Computed values

r²SCAN+rVV10 with HSE06 band edges predicts that cubic Au (110)/cubic K2Te (110), coincidence cell 2 (remark: this method failed a lab check: a barrier's change between two metals on one substrate) has an n-type barrier height of 1.24 eV and a p-type barrier height of 1.54 eV.
r²SCAN+rVV10 with HSE06 band edges predicts that Pm-3m LaZn(111) on P63mc AlN(0001)A, fit 2 (remark: this method failed a lab check: a barrier's change between two metals on one substrate) has an n-type barrier height of 2.73 eV and a p-type barrier height of 2.91 eV.
r²SCAN+rVV10 with HSE06 band edges gives orthorhombic Y4C5 (010)/hexagonal BN (0001), coincidence cell 2 (remark: this method failed a lab check: a barrier's change between two metals on one substrate) an n-type barrier height of 1.75 eV and a p-type barrier height of 3.77 eV.
r²SCAN+rVV10 with HSE06 band edges predicts that Fd-3m TiW(110) [bcc (110)] on Imma Zn2SnO4(100) [spinel (110)] (remark: this method failed a lab check: a barrier's change between two metals on one substrate) has an n-type barrier height of 0.122 eV and a p-type barrier height of 2.69 eV.
r²SCAN+rVV10 with HSE06 band edges predicts that cubic ScAl3 (111)/cubic NaBr (100), coincidence cell 2 (remark: this method failed a lab check: a barrier's change between two metals on one substrate) has an n-type barrier height of 1.96 eV and a p-type barrier height of 3.38 eV.
r²SCAN+rVV10 with HSE06 band edges gives Fm-3m Pt(110) on P-4m2 Si3Ge(112) [diamond structure (110)] (remark: this method failed a lab check: a barrier's change between two metals on one substrate) an n-type barrier height of 0.592 eV and a p-type barrier height of 0.233 eV.
r²SCAN+rVV10 with HSE06 band edges gives hexagonal Ti (10-10)/orthorhombic LaRhO3 (110) (remark: this method failed a lab check: a barrier's change between two metals on one substrate) an n-type barrier height of 0.280 eV and a p-type barrier height of 1.87 eV.
r²SCAN+rVV10 with HSE06 band edges gives Pnma Co2Si(101) on Cmcm AgCuS(110) (remark: this method failed a lab check: a barrier's change between two metals on one substrate) an n-type barrier height of 0.697 eV and a p-type barrier height of 0.432 eV.
r²SCAN+rVV10 with HSE06 band edges gives tetragonal NbP (103)/cubic CaS (100), coincidence cell 2 (remark: this method failed a lab check: a barrier's change between two metals on one substrate) an n-type barrier height of 1.70 eV and a p-type barrier height of 1.69 eV.
r²SCAN with HSE06 band edges gives AuGa2 on a BP (110) substrate (remark: this method failed a lab check: a barrier's change between two contacts on one III–V crystal; this method failed a lab check: a barrier's change between two nitrides or other such compounds on Si or Ge) an n-type barrier height of 1.49 eV and a p-type barrier height of 0.459 eV.
r²SCAN+rVV10 with HSE06 band edges predicts that tetragonal In (110)/cubic GaP (100) (remark: this method failed a lab check: a barrier's change between two metals on one substrate) has an n-type barrier height of 1.50 eV and a p-type barrier height of 0.714 eV. Experiment gives In on GaP a Schottky barrier for holes of 1.04 eV ((110) face, laterally homogeneous, image-force corrected, I/V).
r²SCAN+rVV10 with HSE06 band edges predicts that orthorhombic NiGe (001)/orthorhombic AlGaN2 (100) [wurtzite (11-20)] (remark: this method failed a lab check: a barrier's change between two metals on one substrate) has an n-type barrier height of 2.06 eV and a p-type barrier height of 2.32 eV.